Compound  Theory  Remark  log10 of the forward reaction rate per site in s⁻¹ at unit coverages and 200 °C  log10 of the forward reaction rate per site in s⁻¹ at unit coverages and 300 °C  log10 of the forward reaction rate per site in s⁻¹ at unit coverages and 400 °C  log10 of the reverse rate constant in s⁻¹ at 300 °C, per site at unit coverages
reaction CCCHO* + O* → CCCO* + OH* on the Ru(10-15) surface  harmonic transition-state theory on rev-vdW-DF2  this method missed its lab check on barriers  -3.3  -0.3  1.7  0.8
NH* + O* → OH* + N* on Mo(321)  harmonic transition-state theory on optB88-vdW//rev-vdW-DF2  the same calculation in rev-vdW-DF2 missed its lab check on barriers  4.4  5.8  6.9  10.0